First-principles data

Compound; Space group; Case; Theory; Result
Co (cobalt); Fm-3m, no. 225; adsorbed atomic H on the (111) surface, surface: vicinal (332) (unreconstructed), step: B (close-packed, triangular microfacet), terrace width: 11.3 Å, coverage: 1 H/7.3 Å of step, site: mid-terrace fcc hollow, coordination: 3 Co_terrace; GGA-PBEsol; "height above the unrelaxed terrace 0.95 Å; shortest H-Co distance 1.72 Å"
Cu; Fm-3m; solute Bi on the (111) surface, unreconstructed, with the A step (close-packed, with a square microfacet), on the vicinal (557) surface with terraces 12.4 Å wide, one Bi per 7.6 Å of step, with Bi in place of a top-layer Cu atom in the terrace's middle; GGA-PBEsol; "height above the unrelaxed terrace 0.90 Å; shortest Bi-Cu distance 2.72 Å"